- TaTi2 (Fd-3m, No. 227): HSE06 hybrid DFT mean density of states in a window of roughly ±0.2 eV centred on EF 0.835 states/eV per atom, spin polarization P close to the Fermi level -63.89 %, highest spin magnetic moment among all atomic sites 0.877 μB
- SnSbSe2 (P21/m, No. 11), (001) plane strained biaxially by -1.5%: HSE06 hybrid DFT mean density of states in a window of roughly ±0.2 eV centred on EF 0.156 states/eV per atom
- ilmenite NiTiO3 (R-3), at 8 GPa: HSE06 hybrid DFT calculated bandgap 4.00 eV
- weberite-type Ag2Te2O7: r2SCAN meta-GGA (remark: doubtful: the average over energy may be far from the value at the Fermi level itself, and can even change the other way) mean density of states in a window of roughly ±0.4 eV centred on EF 0.311 states/eV per atom
- Zr2Fe2Cu (C2/c, No. 15): PET-OMat-S (machine-learned potential) atomic volume 15.7 Å3/atom
- V2Al (I4/mmm, No. 139): GGA-PBEsol ΔHf -0.18 eV per atom
- Na2CdGeS4 (I-42m, No. 121): vdW-DF3-opt2 calculated minimum direct band gap 1.701 eV
- Sr2Pd3ZnGe4 (P-4m2), -1% uniaxial strain along [001]: r2SCAN+SOC mean density of states in a window of roughly ±0.2 eV centred on EF 0.412 states/eV per atom, strain-induced change in total energy 0.313 meV per atom, σ (uniaxial, tension positive) -0.743 GPa
- C14H14N4O6 (P-1, No. 2), 4.5 GPa: r2SCAN+D3(BJ) maximum first-shell H–neighbour separation r_max 1.094 Å, (V − V0)/V0 -13.51 %
- Sr4CuAuSb2 (P4/mmm, No. 123): GGA-PBEsol min. optical phonon freq. at Γ (imag. as negative) 40.06 cm^-1
- Pt2NiCu3 (C2/m, No. 12): HSE06 hybrid DFT mean density of states in a window of roughly ±0.2 eV centred on EF 0.341 states/eV per atom
- CuAg7 (Fm-3m): WC mean density of states in a window of roughly ±0.2 eV centred on EF 0.281 states/eV per atom